Simulation summary

With r2SCAN, we obtain for Pt2Ru2GeSi3 (Pm) a heat of formation of -0.61 eV/atom.
With PBEsol, we obtain for CePdIn$_{2}$ (Cmcm) a heat of formation of -0.59 eV/atom.
With r2SCAN, we obtain for Ta$_{2}$NiSi$_{3}$ (Fmmm) a heat of formation of -0.19 eV/atom.
Calculations on W$_{2}$TiMoTe$_{8}$ (Pmm2) with TM (remark: doubtful: it includes the strain energy of another functional's geometry) yield a heat of formation of -0.29 eV/atom.
Calculations on Ba$_{4}$TiRu$_{3}$O$_{12}$ (R$\bar{3}$m) with MS1 (remark: doubtful: it includes the strain energy of another functional's geometry) yield a heat of formation of -2.28 eV/atom.
Calculations on SrCa$_{3}$Zn$_{2}$N$_{2}$As$_{2}$ (Pm) with HSE06 yield a heat of formation of -0.92 eV/atom.
Calculations on La$_{2}$AgPb (Fm$\bar{3}$m) with HSE06 yield a heat of formation of -0.56 eV/atom.
With LDA, we obtain for NiPdSn8 (C222) (remark: doubtful: it includes the strain energy of another functional's geometry) a heat of formation of -0.16 eV/atom.
Calculations on Sn2SiSe3S (Cm) (Cm order with 33% unlike pairs) with MACE-MPA-0 (machine-learned potential) yield a heat of formation of -0.42 eV/atom.
With BLYP, we obtain for Hf$_{2}$AuNiCu$_{2}$In$_{2}$ (P$\bar{4}$m2) (remark: doubtful: it includes the strain energy of another functional's geometry) a heat of formation of -0.20 eV/atom.
With PET-OMAD-S (machine-learned potential), we obtain for In$_{4}$NP$_{2}$As (Pm) a heat of formation of -0.06 eV/atom.
Calculations on YCdAl4 (F-43m) with MS2 (remark: doubtful: it includes the strain energy of another functional's geometry) yield a heat of formation of -0.17 eV/atom.
With PBEsol, we obtain for MoCoGe (Pnma) a heat of formation of -0.22 eV/atom.
Calculations on FeCo$_{2}$PdNi$_{4}$ (P$\bar{4}$m2) with r2SCAN yield a heat of formation of -0.03 eV/atom.
Calculations on Ti3Pt4 (I4/mmm) with PET-OMat-S (machine-learned potential) yield a heat of formation of -0.83 eV/atom.
Calculations on SrMoO4 (I41/amd) with r2SCAN+rVV10 yield a heat of formation of -2.79 eV/atom. In experiments on SrMoO4 (I41/a), the formation enthalpy is -370.3 kcal/mol (298 K).